Calculated properties

DFT (r2SCAN) gives the (01-12) surface of SrO (space group No. 166) (remark: on (01−12), C next to Sr, H to O and Sr) a DFT-r2SCAN reaction barrier for CH4 dissociation starting from the free molecule and clean surface of 0.28 eV, a kinetic barrier to dissociation of surface-bound CH4 with the r2SCAN meta-GGA of 0.50 eV and a r²SCAN transition state energy for dissociative chemisorption of CH4 of 0.28 eV.

DFT (r2SCAN) predicts that LaCo3Ni2 (space group P6/mmm) has a volume of 14.3 Å³/atom.